Simulation summary

Compound	Space group	Method	Calculated excess of the least direct gap over the band gap, by the optimally tuned hybrid [eV]
HgF2·H2O	Pnma	an optimally tuned hybrid (PBE-based, with a spin-orbit correction)	0.10